Computed values

Within DD-PBE0 on HSE06 geometries, a pair made of a F dopant on a N site and a Mn dopant on a Ga site in GaN (charge -1, spin 5/2, about C1 symmetry, nucleus: Ga with 3 N at 2.00 to 2.06 Å, 3.08 Å from the atom with the most spin) (remark: the isotropic part lacks core polarization) is found to have an isotropic ⁶⁹Ga hyperfine coupling a of -7.01 MHz and an axial ⁶⁹Ga hyperfine coupling b (A∥ = a + 2b) of 0.63 MHz.
Tc on Ga's site in β-Ga2O3 (C2/m) (charge +1, spin 3/2, on the Ga site with 6 O at a mean 2.00 Å, about Cs symmetry, nucleus: Ga with 4 O at 1.82 to 1.89 Å, 3.45 Å from the atom with the most spin, mean of 2 alike) was studied in PBEsol on HSE06 geometries (remark: the isotropic part lacks core polarization), where its isotropic ⁶⁹Ga hyperfine coupling a equals 13.3 MHz and its axial ⁶⁹Ga hyperfine coupling b (A∥ = a + 2b) equals 0.92 MHz.